compound; case; functional; remark; ¹¹⁵In NMR quadrupolar coupling parameter C_Q [MHz]; EFG asymmetry parameter η
amorphous InGaZnO4 quenched at 3 K/ps; "In atom (neighbours O at 2.10, 2.12, 2.14, 2.16, 2.20 and 2.49 Å; nearest metal Ga at 3.34 Å; 2.63 Å from the defect) at interstitial H (charge +1; as a hydroxyl; nearest metals Zn at 2.4 Å, Zn at 2.5 Å, In at 2.6 Å, In at 2.8 Å and Ga at 3.3 Å)"; r2SCAN; "such values missed their lab check, which had only other elements; a learned potential made the glass"; 259; 0.41